First-principles data

## RuO(OH)(ads) → RuO₂(ads) + H(ads) on the Ru(101̄1) surface
rev-vdW-DF2 results
remark: this method puts whole depositions too far uphill
reaction energy (each species adsorbed separately): -0.35 eV